{"compound": "Cu2AlGaS4", "space_group": "I-4", "method": "GGA-PBEsol", "formation energy from the elements [eV/atom]": -0.73}
{"compound": "PtSe4Ti", "space_group": "No. 164", "system": "neutral selenium vacancy (V_Se) (next to 3 Pt), 24-atom cell", "method": "optB88-vdW", "DOS within ~0.4 eV of E_F [states/eV per atom]": 0.393}
{"compound": "galena (PbS)", "space_group": "No. 225", "system": "(001) facet, 11.8 Å film", "method": "PW91", "remark": "doubtful: it includes the strain energy of another functional's geometry", "E_surf [J m-2]": 0.18}
{"compound": "Al2O5Si(001) surface", "space_group": "No. 63", "system": "4.5 Å film", "method": "GGA-PBEsol", "mean NN distance [angstrom]": 1.740, "separation of the film's two opposite outermost atomic planes [angstrom]": 2.907, "shortest interatomic distance [angstrom]": 1.660}